Computed values

Compound  Symmetry  Method  Mass density [g/cm^3]  ⟨d_NN⟩ [angstrom]  Unit cell dimension a [angstrom]  Lattice parameter c [angstrom]  Mean Al-site bond distance (CN = 14) [angstrom]
Al2 Co1 Cu1  P4/mmm  PBEsol  6.034  2.482  2.855  5.956  2.675